DFT (PBEsol) predicts that interstitial N at the (112)[1-10] symmetric tilt grain boundary in C11b MoSi2 (solute coverage of 1.22 nm⁻²) (remark: not checked against measurements) has a segregation energy from the same sort of site in bulk MoSi2 (negative if bound) (most stable site) of -1.23 eV.